Crystal; Symmetry; Case; Method; Remark; Result
amorphous In-Ga-Zn-O (In:Ga:Zn = 2:1:1); -; "Zn atom (bonded to 4 O; 3.44 Å from the defect) at an O vacancy holding one H (charge -1; as H on metal; the missing O was bonded to 1 Ga and 2 Zn; nearest metals Zn at 1.6 Å, Ga at 1.6 Å, Zn at 2.2 Å, Zn at 2.6 Å and In at 3.3 Å)"; HSE06 on r²SCAN geometries; "such values missed their lab check; a learned potential made the glass; the structure isn't a minimum in HSE06; it may ionize in a larger cell; metals trap two of the electrons, and in HSE06 such forms are almost never as stable as charge +1"; quadrupole coupling C_Q of ⁶⁷Zn -10.9 MHz
dissociation of adsorbed CH2C to adsorbed CH2 and C on the Si termination of PtSi(011) (cell with b < a < c); -; -; harmonic transition-state theory on optB88-vdW//rev-vdW-DF2; "the same calculation in rev-vdW-DF2 missed its lab check on barriers; the surface itself rearranges"; "log10 of the forward rate constant in s⁻¹ (200 °C) -12.9; log10 of the forward rate constant in s⁻¹ (300 °C) -8.4; log10 of the forward rate constant in s⁻¹ (400 °C) -5.2"
wurtzite-structure Al0.83Sc0.17N with 16.7% of its cation sites occupied by Lu; -; σ = 0, monodomain, single SQS configuration, Al32Sc8Lu8N48; DFT-LDA; the same calculation in r2SCAN+rVV10 missed its lab check; "piezoelectric constant d33 24.4 pm/V; piezoelectric constant d31 -9.2 pm/V; piezoelectric constant d15 -3.2 pm/V; piezoelectric constant d33,f of a clamped film (along c) 12.18 pm/V"
Al(N(CH3)2)2 → Al(N(CH3)2) + N(CH3)2 (all species adsorbed, NiAl(110), Al/Ni termination); -; -; rev-vdW-DF2; this method puts whole depositions too far uphill; reaction energy (each species adsorbed separately) 0.81 eV
ordered Hf0.5Zr0.5O2; P-1; Sb atom occupying a Zr lattice site, chemically ordered alloy; r²SCAN; -; "Bader charge of the Sb atom (defect charge +1) 3.05 e; Bader charge of the Sb atom (defect charge -1) 2.07 e"
a parallel bilayer of MoSe2 in AbA BcB stacking; -; sites lettered from the bottom, anions in capitals, doped by two symmetric gates, carriers at 300 K, atoms held fixed; DFT-LDA; not checked against measurements; "share of the carriers on layer 1 from the bottom with 3×10¹³ holes per cm² 0.47; share of the carriers on layer 2 from the bottom with 3×10¹³ holes per cm² 0.53; share of the carriers on layer 1 from the bottom with 1×10¹³ holes per cm² 0.47; share of the carriers on layer 2 from the bottom with 1×10¹³ holes per cm² 0.53; share of the carriers on layer 1 from the bottom with 0.3×10¹³ holes per cm² 0.47; share of the carriers on layer 2 from the bottom with 0.3×10¹³ holes per cm² 0.53"
zinc oxide; P63mc; wurtzite, (11-22)[-1-123] shear, all other stress components relaxed; r²SCAN; -; "strain normal to the plane (at 1.4% shear strain) 0.1 %; strain normal to the plane (at 3.5% shear strain) 0.2 %; strain normal to the plane (at 7% shear strain) 0.5 %; strain normal to the plane (at 10.5% shear strain) 1.0 %; strain normal to the plane (at 14% shear strain) 1.6 %; strain normal to the plane (at 17.5% shear strain) 2.2 %"
fluorosilicate glass (SiOF) with 7% F (modelled as Si36F8O68); -; one NH3 molecule; transition-state theory on r²SCAN on r²SCAN+rVV10 geometries; "not checked against measurements; the glass is a bond-switching model; may hold only below about 10^5 Pa; uncertain by an order of magnitude or more; a real film may be far more permeable; in some cells a lower path may be missing"; log10 of the permeability in mol/(m s Pa) (dilute gas, 25 °C, median over 5 cells) -24.8
gaseous SbBr; -; -; PBE0-D3(BJ); -; "dipole moment 1.76 D; HOMO energy -6.35 eV; calculated HOMO-LUMO gap 3.34 eV; zero-point energy 1.6 kJ/mol; standard entropy at 298 K 262 J/(mol K); harmonic wavenumber of the strongest infrared band 260 cm-1"
pyrite-type copper ditelluride; -; geometry optimized at the r²SCAN level; LAK; -; mean Fermi velocity 4.46 ×10⁵ m/s
Al7BN8; Cm; interstitial Zn, an ordered alloy; HSE; -; "distance from the Zn atom to its nearest neighbour, N (charge +2) 1.91 Å; distance from the Zn atom to its nearest neighbour, B (charge 0) 1.90 Å"
heavily aluminum-doped 3C-SiC (F-43m, doping concentration 1.5×10²¹ cm⁻³, 3.12% Si-site substitution); -; regularly spaced neutral dopants, constrained to the pristine r2SCAN cell, no SO coupling; TASK on r²SCAN geometries; not checked against measurements; Fermi level below the valence band edge (undoped host with as many holes in jellium) 0.165 eV
monoclinic zirconia; P21/c; vacancy–H complex (V_O–H_i), lowest-energy configuration for each charge state; DD-r²SCAN; not checked against measurements; "transition level above valence band (-1/-2) 5.53 eV; pressure coefficient of the transition level's height above the valence band (-1/-2) 11 meV/GPa; pressure coefficient of the transition level's depth below the conduction band (-1/-2) -9 meV/GPa"
amorphous In-Ga-Zn oxide (In:Ga:Zn = 10:1:1); -; "O atom (bonded to 3 In; 3.18 Å from the defect) at interstitial H (charge -1; as a hydroxyl; nearest metals Zn at 2.5 Å, In at 2.6 Å, In at 2.6 Å, In at 3.0 Å and In at 3.3 Å)"; LAK on r²SCAN geometries; "such values missed their lab check; a learned potential made the glass; it may ionize in a larger cell; metals trap two of the electrons, and in HSE06 such forms are almost never as stable as charge +1"; quadrupole coupling C_Q of ¹⁷O 4.79 MHz
gaseous WOCl4(OH2); -; name: aquatetrachlorooxotungsten; binary-encounter-Bethe (BEB) theory on Hartree-Fock orbitals with an ωB97M-V threshold; "not checked against measurements; Hartree-Fock's electronic state may differ from DFT's"; "electron-impact ionization rate coefficient (Maxwellian electrons, kT = 2 eV) 2.2e-16 m³/s; electron-impact ionization rate coefficient (Maxwellian electrons, kT = 3 eV) 2.4e-15 m³/s; electron-impact ionization rate coefficient (Maxwellian electrons, kT = 5 eV) 1.9e-14 m³/s; electron-impact ionization rate coefficient (Maxwellian electrons, kT = 10 eV) 1.2e-13 m³/s"
alpha-Al2O3; R-3c; Cl on O's site next to a vacancy of Al, charge +1, spin 1/2, about C1 symmetry, nucleus: Al with 5 O at 1.77 to 2.05 Å and 1 Cl at 2.57 Å, 4.8 Å from the atom with the most spin; HSE; the ground state is unsure; "quadrupole coupling eQVzz/h of ²⁷Al 6.33 MHz; field-gradient asymmetry η 0.53; net spin on the atom (in its Voronoi cell) 0.008 electrons; net s spin on the atom (in its PAW sphere) -0.001 electrons; net d spin on the atom (in its PAW sphere) 0.001 electrons"
adatom of silicon on the Si-terminated (111) facet of RhSi (B20); -; unreconstructed surface, lowest-energy termination; r²SCAN; "this method missed its lab check on pure metals' adatoms; this ideal face wouldn't be stable in equilibrium"; "migration barrier 0.85 eV; activation energy of diffusion, formation plus migration (stoichiometric crystal at 300 °C) 1.78 eV"
indium arsenide; -; Si atom occupying an As lattice site, q = -1, defect density 1×10²⁰ cm⁻³, without phonon-carrier scattering; r²SCAN + T-matrix and Boltzmann transport; "this method missed its lab check on dopants that give free carriers; the defect's scattering is probably a little low; the host's gap nearly or wholly closes in this functional"; "lattice thermal conductivity at 200 K 32.2 W/(m K); lattice thermal conductivity at 400 K 15.0 W/(m K); lattice thermal conductivity at 600 K 9.24 W/(m K)"
solid Mo(C9H14Si)(CO)3 (C9H14Si has SMILES C[Si](C)(C)c1ccccc1); -; molecular crystal, space group P-1, Z = 2 in the primitive cell; r²SCAN+rVV10//rev-vdW-DF2; the same calculation in rev-vdW-DF2 missed its lab check on differences between like compounds; "static sublimation energy (no vibrations) 124.1 kJ/mol; sublimation enthalpy at 298 K (estimated as the static energy minus 2RT) 119.1 kJ/mol"
otherwise H-covered Ge(001)-2×1; -; reaction Br* + H* → HBr(g) (recombinative desorption) at neighbouring atoms of two dimers in one row (Ge-Br and Ge-H), 2.56 nm² cell; HSE06-D3(BJ)//r²SCAN+rVV10; "r2SCAN+rVV10 missed its lab check on barriers; no saddle was found"; activation barrier 2.58 eV
amorphous In-Ga-Zn oxide (In:Ga:Zn = 3:1:2); -; "In atom (neighbours O at 2.07, 2.15, 2.16, 2.20 and 2.23 Å; nearest metal Zn at 3.23 Å; 4.2 Å from the defect) at interstitial H (charge 0; as H on metal; nearest metals Zn at 1.7 Å, In at 1.9 Å, In at 2.8 Å, Zn at 2.9 Å and Zn at 3.0 Å)"; r²SCAN; "a learned potential made the glass; the structure isn't a minimum in HSE06; this method's Ga and In couplings were 30 to 70% too small in two measured radicals; the isotropic part lacks core polarization; this form is never the stable one in HSE06"; "isotropic ¹¹⁵In hyperfine coupling -103 MHz; principal ¹¹⁵In hyperfine value (smallest in size) -100 MHz; principal ¹¹⁵In hyperfine value (middle in size) -103 MHz; principal ¹¹⁵In hyperfine value (largest in size) -106 MHz"
the gas-phase dissociation CF3I⁺ → CF2I⁺ + F; -; -; ωB97M-V//ωB97X-D3(BJ); not checked against measurements; dissociation energy at 0 K 3.05 eV
gaseous OsOCl2; -; name: dichlorooxoosmium; ωB97M-V//ωB97X-D3(BJ); not checked against measurements; "vertical ionization energy 9.37 eV; adiabatic ionization energy 9.26 eV; vertical electron affinity 2.12 eV; adiabatic electron affinity 2.43 eV"
antipolar orthorhombic (Pbca) ZrO2 doped with 6.25 cat.% Ce; -; 0 GPa, Zr30Ce2O64 quasirandom supercell, single configuration; r²SCAN+rVV10; -; "effective coordination number of Ce 6.8; mean bond length of Ce 2.265 Å; effective coordination number of Zr 6.8; mean bond length of Zr 2.152 Å; effective coordination number of O 3.4; mean bond length of O 2.155 Å"
gaseous Sr(O2CH)2; -; name: bis(formato)strontium; ωB97M-V//ωB97X-D3(BJ); -; "Sr 5s share of the extra electron's orbital in the relaxed anion 54 %; share of the extra electron's orbital in the relaxed anion that lies outside the free atoms' occupied shells 42 %; root-mean-square radius of the extra electron's orbital in the relaxed anion 3.3 Å"
a-HfO2 with an OH site density of 6.7 sites/nm²; -; "reaction C5H7O2* + H* → Hacac at a full inhibitor layer of acetylacetone (enol) (bound by Hacac + OH* → C5H7O2* + H2O; 3.3 per nm²), A = 1.19 nm² per cell"; transition-state theory on rev-vdW-DF2//r²SCAN+rVV10; "r2SCAN+rVV10 missed its lab check on layers' densities and losses; one patch of a glass that a learned potential made"; "Arrhenius activation energy of the forward reaction (250 °C) 1.35 eV; log10 of the rate constant of the forward reaction in s⁻¹ (250 °C) 0.6; log10 of the reverse rate constant in s⁻¹ (250 °C) 7.9; Arrhenius activation energy of desorption of the gaseous product (250 °C) 1.26 eV; log10 of the rate constant of desorption of the gaseous product in s⁻¹ (250 °C) 6.2"
I-loss channel forming CHFBr⁻ in DEA to gaseous CHFBrI; -; -; PBE0-D3(BJ)//ωB97X-D3(BJ); not checked against measurements; thermochemical threshold energy at 0 K 0.87 eV
Si0.5Ge0.5(100)-(2×1), with one H on each dimer atom; -; "F atom (bonded to Si of the surface; one of 2 alike) of reacted SF6 (split into F4S (with no bond to the surface) and 2 × F (on Si)), coverage 0.82 per nm²"; r²SCAN ΔSCF on r²SCAN+rVV10 geometries; "its lab check passed, but had no case like this; one random arrangement of the alloy; other products may be lower"; core-level F 1s binding energy (from the vacuum level of the adsorbate-free surface, calibrated to one measured line) 690.60 eV
Ru; P63/mmc; step along [-12-10] on the (10-10) surface, unreconstructed, terrace ending in a close pair of planes, one layer high, from the vicinal (40-41) surface with terraces 16.9 Å wide, lowest-energy edge termination in PBEsol, whose least coordinated atom is Ru with 8 neighbours; LDA on rescaled PBEsol geometries; such dipoles came out smaller than the few measured ones; step dipole moment per period (positive if it lowers the work function) -0.026 D
an O vacancy in amorphous In-Ga-Zn oxide (In:Ga:Zn = 1:1:4); -; Fermi level at the conduction band minimum, against ½O2; HISS; "a learned potential made the glass; not checked against measurements"; standard deviation over sites of the formation energy (charge +2) 0.69 eV
amorphous In-Ga oxide (In:Ga = 1:1); -; "In atom (neighbours O at 2.09, 2.14, 2.14, 2.18 and 2.24 Å; nearest metal In at 3.05 Å; 2.13 Å from the defect) at an O vacancy (charge +2; the missing O was bonded to 2 In and 1 Ga; nearest metals In at 2.1 Å, Ga at 2.5 Å, In at 2.6 Å, In at 3.2 Å and In at 3.3 Å)"; HSE06 ΔSCF on r²SCAN geometries; "not checked against measurements; a learned potential made the glass; includes a lasting rearrangement of the glass; without the cell's charged background, about 0.2 eV higher per unit of positive charge"; core-level In 3d binding-energy shift (relative to its element's mean in the defect-free film) 0.50 eV
Si2N2O; Cmc21; Fe on Si's site, charge +1, spin 3/2, about C1 symmetry, nucleus: N with 2 Si at 1.76 to 1.77 Å and 1 Fe at 1.79 Å, 1.79 Å from the atom with the most spin; PBEsol on HSE06 geometries; the ground state is unsure; "isotropic ¹⁴N hyperfine coupling a 0.98 MHz; axial ¹⁴N hyperfine coupling b (A∥ = a + 2b) -1.88 MHz; quadrupole coupling eQVzz/h of ¹⁴N 1.83 MHz; net spin on the atom (in its Voronoi cell) 0.071 electrons"